Computed values

copper (No. 225), random substitution of copper by iridium, concentration of 12.0 per 100 host sites by DFT-PBEsol => typical nearest-neighbor distance d(Ir–Ir) 2.59 angstrom, typical separation of Ir from its nearest Cu neighbour 2.54 angstrom, typical nearest-neighbor distance d(Cu–Cu) 2.51 angstrom